| Crystal | Symmetry | System | Method | Result |
|---|---|---|---|---|
| PTaO4 | Cmcm | - | SevenNet-0 (machine-learned potential) | VRH shear modulus G 61.52 GPa; E_VRH 156.7 GPa |
| EuPbSeTe | R3m | (0001)-plane biaxial strain: +1.5% | PBEsol | out-of-plane strain normal to (0001) -1.676 % |